Calculated properties

C$_{3}$Mn$_{7}$ (Pnma) / r2SCAN / formation energy 0.01 eV per atom; vs measured: formation enthalpy = -112.2 kJ/mol (298 K)
S$_{3}$Sc$_{4}$Tl(10-11) slab (P6$_{3}$/mmc) / r2SCAN / surface energy 0.97 J/m²
barium manganate(V) (R-3m) / r²SCAN+U / magnetic moment 0.00 μB per atom
Au$_{2}$Rb$_{6}$Se (Immm) / r²SCAN+rVV10 / formation energy -0.48 eV per atom
As$_{12}$O$_{20}$Ti (I23) / r2SCAN / formation energy -1.26 eV per atom
Ag2In2GeS6 (Cc), (001) surface / r2SCAN / surface energy 0.44 J/m²
O$_{2}$RbTb (R-3m) / HSE06 (remark: 4f levels left out) / theoretical band gap 5.05 eV
beta1-NiZn / r2SCAN / bulk modulus 171 GPa